Calculated properties

| Compound | Symmetry | Theory | Result |
|---|---|---|---|
| Sc6AgAu5 | Cmmm, #65 | r²SCAN | product of resistivity and electron mean free path along the least favourable axis 14.8 ×10⁻¹⁶ Ω m² |
| RbNaTeCl6 | P312 | HSE06 | calculated bandgap 3.88 eV |